First-principles data

compound; functional; remark; log10 of the reverse rate coefficient in s⁻¹ per surface site at 300 °C, for unit coverages of the reacting species; log10 of the fraction of gas-phase collisions with the surface that lead to reaction at 300 °C
the reaction AlHF2* → AlHF* + F* on Mo(110); harmonic transition-state theory on optB88-vdW//rev-vdW-DF2; the same calculation in rev-vdW-DF2 missed its lab check on barriers; 12.0; 0.0